Computed values

crystal & space group & case & method & remark & result \\
\hline
4H-SiC & P63mc & interstitial F next to interstitial O, 4H polytype, charge 0, spin 1/2, about Cs symmetry, nucleus: F with 2 Si at 1.80 to 2.06 Å, part of the defect, 2.09 Å from the atom with the most spin & HSE06 & this charge is never the stable one; in a test radical the isotropic part was over 25% off the all-electron value & isotropic ¹⁹F hyperfine coupling a 178 MHz; axial ¹⁹F hyperfine coupling b (A∥ = a + 2b) 65.9 MHz \\
diamond cubic Si & Fd-3m & As on Si's site next to interstitial F, charge +1, spin 1/2, about Cs symmetry, nucleus: F with 2 Si at 1.73 to 1.84 Å, part of the defect, 1.84 Å from the atom with the most spin & PBEsol on HSE06 geometries & this charge is never the stable one; probably depends on the cell's size; rough, as it's sensitive to the k-mesh; in a test radical the isotropic part was over 25% off the all-electron value & isotropic ¹⁹F hyperfine coupling a 146 MHz; axial ¹⁹F hyperfine coupling b (A∥ = a + 2b) 5.75 MHz \\
wurtzite GaN & P63mc & interstitial F next to interstitial H, charge +1, spin 1/2, about C1 symmetry, nucleus: F with 2 Ga at 1.88 to 1.91 Å and 1 N at 2.07 Å, part of the defect, 2.07 Å from the atom with the most spin & DD-PBE0 on HSE06 geometries & a lower, rearranged state exists & isotropic ¹⁹F hyperfine coupling a 506 MHz; axial ¹⁹F hyperfine coupling b (A∥ = a + 2b) 182 MHz; net spin on the atom (in its Voronoi cell) 0.094 electrons \\
bixbyite In2O3 & Ia-3 & N on O's site next to interstitial F, charge -1, spin 1/2, about C1 symmetry, nucleus: F with 4 In at 2.22 to 2.41 Å and 4 O at 2.44 to 2.53 Å, part of the defect, 4.14 Å from the atom with the most spin & HSE06 & a lower, rearranged state exists; in a test radical the isotropic part was over 25% off the all-electron value & isotropic ¹⁹F hyperfine coupling a -4.48 MHz; axial ¹⁹F hyperfine coupling b (A∥ = a + 2b) 0.63 MHz \\
α-quartz silica & P3$_{2}$21, #154 & (F$_{\mathrm{O}}$ + Mg$_{\mathrm{Si}}$) complex, charge 0, spin 1/2, about C1 symmetry, nucleus: F with 1 Si at 1.63 Å and 1 Mg at 1.95 Å, part of the defect, 2.98 Å from the atom with the most spin & PBEsol on HSE06 geometries & HSE06, which gave the structure, may spread the hole too far; in a test radical the isotropic part was over 25% off the all-electron value & isotropic ¹⁹F hyperfine coupling a -3.52 MHz; axial ¹⁹F hyperfine coupling b (A∥ = a + 2b) 1.58 MHz \\
InGaZnO4 & P2/m & interstitial F next to interstitial F, Ga and Zn ordered in rows, charge -1, spin 1/2, about Cs symmetry, nucleus: F with 1 Ga at 1.89 Å and 1 Zn at 1.99 Å, part of the defect, 2.61 Å from the atom with the most spin, mean of 2 alike & DD-PBE0 on HSE06 geometries & this charge is never the stable one & isotropic ¹⁹F hyperfine coupling a -10.1 MHz; axial ¹⁹F hyperfine coupling b (A∥ = a + 2b) 8.40 MHz; net spin on the atom (in its Voronoi cell) 0.002 electrons \\
sapphire (alumina) & - & (F$_{\mathrm{O}}$ + Va$_{\mathrm{O}}$) complex, charge 0, spin 1/2, about C1 symmetry, nucleus: F with 3 Al at 1.77 to 2.07 Å, part of the defect, 2.53 Å from the atom with the most spin & PBEsol on HSE06 geometries & in a test radical the isotropic part was over 25% off the all-electron value & isotropic ¹⁹F hyperfine coupling a 1198 MHz; axial ¹⁹F hyperfine coupling b (A∥ = a + 2b) 73.2 MHz \\
sinoite (disilicon dinitride oxide) & - & (F$_{\mathrm{O}}$ + Va$_{\mathrm{Si}}$) complex, charge -2, spin 1/2, about C1 symmetry, nucleus: F with 1 Si at 1.58 Å, part of the defect, 3.0 Å from the atom with the most spin & PBEsol on HSE06 geometries & in a test radical the isotropic part was over 25% off the all-electron value & isotropic ¹⁹F hyperfine coupling a -8.34 MHz; axial ¹⁹F hyperfine coupling b (A∥ = a + 2b) 2.45 MHz \\